Calculated properties

| Formula | Space group | System | Method | Remark | Result |
|---|---|---|---|---|---|
| monoclinic GaInO4Zn | #10 | missing Zn atom next to a Mg dopant on a Zn site, Ga and Zn ordered in rows, charge -1, spin 1/2, about C1 symmetry, nucleus: O with 3 In at 2.09 to 2.10 Å, 3.08 Å from the atom with the most spin | r2SCAN on HSE06 geometries | this charge is never the stable one; in a test radical the isotropic part was over 25% off the all-electron value | isotropic ¹⁷O HFCC -15.8 MHz; anisotropic part b of the ¹⁷O hyperfine interaction (A∥ = a_iso + 2b) -12.1 MHz |
| single-layer NbOCl2 with the NbOI2-type structure | - | at +2% strain along the metal-oxygen chain axis with the other axis held, in a form with the cell's two metals shifted opposite ways, on the polar form's lattice | r2SCAN+rVV10 | not checked against measurements | relative energy (polar phase set to zero) 17.26 meV per 8-atom cell |
| gas-phase dissociative ionization e⁻ + SiMeCl2 → SiCl2 + CH3⁺ + 2 e⁻ | - | - | PBE0-D3(BJ)//ωB97X-D3(BJ) | not checked against measurements | thermodynamic threshold energy at 0 K 12.16 eV |
| fluorinated bixbyite In2O3(111) with 3.4 bridging F/nm², after substituting 2 F for each of 1.1 O/nm² | - | 1.78 nm² cell | rev-vdW-DF2//r2SCAN+rVV10 | - | shift of the vacuum level from the unmodified surface, relative to the potential deep in the slab 0.03 eV |
| NiAs-type BiPt | - | averaged over orientations, single crystal with fully diffuse surfaces | r2SCAN + SOC + a Boltzmann size-effect model | not checked against measurements; its bulk resistivity comes from a calculation that missed its lab check | ρ(295 K) of a square wire, w = h = 5 nm 37.8 uOhm cm; ρ(295 K) of a square wire, w = h = 10 nm 26.5 uOhm cm; ρ(295 K) of a square wire, w = h = 20 nm 20.9 uOhm cm; ρ(295 K) of a square wire, w = h = 50 nm 17.7 uOhm cm |
| gas-phase ion-pair formation e⁻ + GaMe(SiMe3) → GaMe⁺ + SiMe3⁻ + e⁻ | - | - | r2SCAN-D4//ωB97X-D3(BJ) | not checked against measurements | thermodynamic threshold energy at 0 K 8.34 eV |
| the reaction W((CH3)3CN)2* → W(CH3C(CH2)(CH3)N)((CH3)3CN)* + H* on Si-terminated tetragonal WSi2(112) | - | - | rev-vdW-DF2 | this method puts whole depositions too far uphill | energy of reaction with all species adsorbed separately -0.76 eV |
| γ-MoNi3 | - | r2SCAN structure, axes a < c < b | HSE06 | - | Fermi velocity averaged over the Fermi surface 4.79 ×10⁵ m/s |
| [ZrF4(H2O)4] dissolved in water | - | dodecahedral, singlet | B3LYP-D4/C-PCM with 12 explicit outer waters | - | av. Zr–F bond distance 2.031 Å; ⟨r(Zr–OH2)⟩ 2.373 Å; number of hydrogen bonds donated to outer-sphere water molecules 6; number of solute–outer water hydrogen bonds with the solute as acceptor 4 |
| reaction Ru(chd)(CO)* → Ru(CO)* + chd* on Ru(10-11) | - | chd: 1,3-cyclohexadiene | rev-vdW-DF2 | this method puts whole depositions too far uphill | energy of reaction with all species adsorbed separately 0.04 eV |
| gas-phase dissociative electron attachment e⁻ + PdCpF → PdCp + F⁻ | - | - | ωB97M-V//ωB97X-D3(BJ) | not checked against measurements; a ground state's spin is unsure; a structure keeps a stray imaginary mode | thermodynamic threshold energy at 0 K 0.25 eV |
| amorphous Si2N2O with 1.7 NH2, 3.4 OH and 3.4 NH per nm² | - | (tert-butyl)phosphine adsorbed, 1.18 nm² cell | ωB97M-V//r2SCAN+rVV10 | not checked against measurements; one patch of a glass that a learned potential made; the slab has a lower form | molecular adsorption energy, E(surface + molecule) − E(surface) − E(molecule) -0.58 eV |
| a-InGaZnO (In:Ga:Zn = 4:1:1) | - | In atom (bonded to 5 O at 2.04 to 2.33 Å), defect-free, quenched sample 4 | r²SCAN | such values missed their lab check, which had only other elements; a learned potential made the glass | C_Q(¹¹⁵In) -311 MHz; quadrupolar asymmetry 0.30 |
| the gas-phase dissociation Rh(acac)(cod) → Rh(cod) + acac | - | acac: acetylacetonato, cod: 1,5-cyclooctadiene | ωB97M-V//ωB97X-D3(BJ) | not checked against measurements | bond cleavage energy at 0 K 4.28 eV |
| free-standing ZrO2 slab (parent phase: non-polar orthorhombic Pbcn, orientation: (101), cation layers: 7) | - | indexed on a 5.0 × 5.6 × 5.2 Å cell, bare | PBEsol on r2SCAN+rVV10 geometries | not checked against measurements; the Pbcn crystal isn't quite a minimum | surface formation energy (mean of both faces) 1.40 J/m2; total energy relative to the bulk m-phase (P21/c) 666.8 meV per cation; magnitude of the vacuum-level offset between the two faces 0.55 eV |
| α-cristobalite SiO2(101) with 4.9 single silanols per nm² | - | reacted ClF3 (split into ClF2HO (with OH from the slab, with no bond to the surface) and F (on Si)), coverage 0.61 per nm² | r2SCAN on r2SCAN+rVV10 geometries | other products may be lower | adsorbate-induced vacuum level shift relative to the adsorbate-free surface 0.56 eV |
| free-standing (001) slab of monoclinic (P21/c) Hf0.5Zr0.5O2 with 6 cation layers | - | Hf and Zr in alternate planes, with 2 HCl taken up on each face per 27 Å² cell | PBEsol on r2SCAN+rVV10 geometries | not checked against measurements; sensitive to the arrangement of H | magnitude of the vacuum-level offset between the two faces 0.15 eV |
| atomic H adsorbed on Rh(111) precovered with 6.0 I per nm² | - | 1.01 nm² cell | rev-vdW-DF2 | - | shortest adsorbate-to-substrate H–Rh bond distance 1.81 Å |
| the gas-phase ion-pair formation e⁻ + IrCp → Ir⁻ + Cp⁺ + e⁻ | - | - | ωB97M-V//ωB97X-D3(BJ) | not checked against measurements | thermodynamic threshold energy at 0 K 9.83 eV |
| B2 AuMg | #221 | r2SCAN structure | LAK + Boltzmann transport with a constant mean free path | not checked against measurements | transverse ordinary magnetoresistance Δρ/ρ_0 (three-axis mean, B × mean free path = 100 T·nm) 0.53 %; transverse ordinary magnetoresistance Δρ/ρ_0 (three-axis mean, B × mean free path = 1000 T·nm) 19 %; orbital Δρ_∥/ρ_0 averaged over three axes at Bℓ = 100 T·nm 0.16 %; orbital Δρ_∥/ρ_0 averaged over three axes at Bℓ = 1000 T·nm 5.7 % |
| gas-phase reaction HfCp2Me2 + H2O → HfCp2Me(OH) + CH4 | - | - | r2SCAN-D4//PBE0-D3(BJ) | not checked against measurements | heat of reaction at 298 K (ΔH, negative if exothermic) -162.0 kJ/mol |
| the gas-phase reaction MgMe2 + H2O → MgMe(OH) + CH4 | - | - | transition-state theory on CCSD(T)//PBE0-D3(BJ) | not checked against measurements; the reactants first form a complex; the barrier from the reactants' complex may be much higher | common logarithm of the pseudo-unimolecular rate constant in s⁻¹ at 200 °C with the co-reactant at 100 Pa 7.0; common logarithm of the pseudo-unimolecular rate constant in s⁻¹ at 300 °C with the co-reactant at 100 Pa 6.4; common logarithm of the pseudo-unimolecular rate constant in s⁻¹ at 400 °C with the co-reactant at 100 Pa 6.1 |
| gas-phase dissociative ionization e⁻ + Zn(dmae) → Zn⁺ + dmae + 2 e⁻ | - | dmae: 2-dimethylaminoethoxo | ωB97M-V//ωB97X-D3(BJ) | not checked against measurements | thermodynamic threshold energy at 0 K 11.04 eV |
| lone zinc atom on a free-standing one-layer 1T-ZrS2 membrane with two S vacancies, one in each face and as near each other as possible | - | - | rev-vdW-DF2 on r2SCAN+rVV10 geometries | the same calculation in r2SCAN+rVV10 missed its lab check; the empty opening is metastable | adsorption energy at the most stable site, relative to the isolated atom (positive = bound) 0.85 eV; energy at the top of the pass-through barrier, relative to the atom far from the sheet -0.08 eV; energy change from an adatom on the pristine sheet to the most stable site -0.90 eV; E_TS for penetration vs. adatom on the pristine sheet -0.13 eV |
| a-InGaZnO (In:Ga:Zn = 1:3:2) | - | In atom (bonded to 5 O at 2.09 to 2.23 Å), defect-free, quenched sample 3 | r2SCAN with semicore states | such values missed their lab check, which had only other elements; a learned potential made the glass | C_Q(¹¹⁵In) -132 MHz |
| Si3Ge:As (P-4m2, [As] = 2.5×10²⁰ cm⁻³, 0.694% of Si sites) | - | ordered alloy, periodic array of neutral dopants, site beside 2 Si and 2 Ge, at the undoped r2SCAN lattice, site symmetry mm2, no spin-orbit coupling | r²SCAN | the same calculation in HSE06 missed its lab check; another form is close in energy, and other methods may prefer it | calculated shift in bandgap energy from the undoped to the doped crystal (host-like band edges) -0.007 eV |
| amorphous GaZnO_x (Ga/Zn = 1/2) | - | Zn atom (with a share of the trapped electrons; neighbours O at 1.94, 1.98 and 2.00 Å; nearest metal Zn at 2.50 Å; 1.76 Å from the defect) at an O vacancy holding one H (charge -1; as H on metal; the missing O was bonded to 4 Zn; nearest metals Zn at 1.6 Å, Zn at 1.8 Å, Zn at 1.9 Å, Zn at 2.1 Å and Zn at 2.9 Å) | r²SCAN | such values missed their lab check; a learned potential made the glass; it may ionize in a larger cell; metals trap two of the electrons, and in HSE06 such forms are almost never as stable as charge +1 | ⁶⁷Zn NMR quadrupolar coupling parameter C_Q 13.1 MHz; quadrupolar asymmetry 0.44 |
| bare (111) face of copper | - | reaction [C5H7O2]* + Hf(NEtMe)4 → NEtMe* + [C5H7O2]Hf(NEtMe)3* (Hf(NEtMe)4 = tetrakis(ethylmethylamido)hafnium) at a full inhibitor layer of acetylacetone (enol) (bound by Hacac → C5H7O2* + ½ H2; 2.7 per nm²), 1.48 nm² cell | r2SCAN+rVV10 | not checked against measurements; from a constrained structure, not a true saddle | apparent activation energy relative to the separated reactants -0.26 eV; activation barrier from the adsorbed state 0.91 eV |
| amorphous InGaO_x (In/Ga = 1/2) | - | O atom (neighbours Ga at 1.84 Å (which has 5 O), Ga at 1.87 Å (5 O), In at 2.19 Å (6 O); H at 2.29 Å; 2.29 Å from the defect) at interstitial H (charge 0; as H on metal; nearest metals Ga at 2.0 Å, Ga at 2.7 Å, Ga at 2.8 Å, Ga at 3.0 Å and Ga at 3.1 Å) | LAK on r2SCAN geometries | a learned potential made the glass; this form is never the stable one in HSE06 | s-orbital spin population in the atom's PAW sphere 0.003 electrons; spin-up minus spin-down p occupancy of the atom's PAW sphere 0.046 electrons |
| iron atom replacing selenium in a free-standing 2H-WSe2 monolayer | - | - | HSE06 | such sites, shapes and spins missed their lab check | total spin magnetization for charge state +1 3 μ_B; d_NN(Fe–W), q = +1 2.62 Å; Fe Bader charge, charge state +1 0.41 e; total spin magnetization for charge state 0 4 μ_B; d_NN(Fe–W), q = 0 2.60 Å; Fe Bader charge, charge state 0 0.40 e |
| isolated neutral Se–Sb atom pair | - | lowest electronic state found, relative to the separate atoms | scalar-relativistic PBE0 | not checked against measurements | interatomic potential energy U(r) at r = 0.7 Å 854.5 eV; interatomic potential energy U(r) at r = 0.8 Å 521.3 eV; interatomic potential energy U(r) at r = 0.9 Å 318.9 eV; interatomic potential energy U(r) at r = 1 Å 199.6 eV; interatomic potential energy U(r) at r = 1.1 Å 128.4 eV; interatomic potential energy U(r) at r = 1.2 Å 84.20 eV |
| amorphous InZnO_x (In/Zn = 1/3) | - | O atom (bonded to 1 In and 4 Zn at 2.00 to 2.35 Å), defect-free, quenched sample 4 | r2SCAN with semicore states | such values missed their lab check; a learned potential made the glass | ¹⁷O quadrupolar coupling constant C_Q 2.65 MHz |